Formula	Symmetry	System	Theory	Remark	Result
gaseous InBr3(C2H4)	-	name: tribromo(ethylene)indium	G0W0@ωB97X-D3(BJ)//ωB97X-D3(BJ)	not checked against measurements	ionisation energy of occupied level 14, counted from the highest, degenerate levels grouped 25.8 eV; ionisation energy of occupied level 15, counted from the highest, degenerate levels grouped 26.4 eV
θ-TaN	P-6m2	P on N's site next to a vacancy of N, in the lowest form on its migration path	RPBE	a rival form or path lies close; a doubtful electronic state; not checked against measurements	relaxation volume ΔV_rel 10.9 Å³